DFT results

AgHg24Zn7Se32 (space group I-42m)
functional: r²SCAN+rVV10
energy of formation: -0.3 eV/atom

Ag2CdGeTe3Se (space group P1)
functional: r2SCAN meta-GGA
volume: 31 Å³/atom